Within PBEsol, Ta3CN2 [Amm2] is found to have a density of states within about 0.2 eV of the Fermi level of 0.222 states/eV per atom, a Drude plasma energy (mean over directions) of 3.740 eV and a resistivity times mean free path, ρλ (mean over directions) of 19.56 10⁻¹⁶ Ω m².

Within PET-OMAD-S (machine-learned potential), trigonal ordered Na0.5Li0.5TaS2 [P-3m1] is found to have a formation energy of -1.32 eV/atom.